Calculated properties

Task: estimate the RPBE on r²SCAN+rVV10 geometries result for (001)-oriented polar orthorhombic Hf0.5Zr0.5O2 (space group Pca2_1) between short-circuited (110)-oriented molybdenum electrodes (8 cation planes thick, ordered alloy, bcc Mo strained to fit the film, abrupt single-domain model, polarization counted from cubic fluorite, with 1/6 O removed for each outermost cation at its top interface, polarized away from the top interface) (remark: not checked against measurements; includes any change in the interface's reconstruction).
Answer: reduction energy of the stoichiometric interface (relative to O2 at 0 K, uncorrected) 3.61 eV per O removed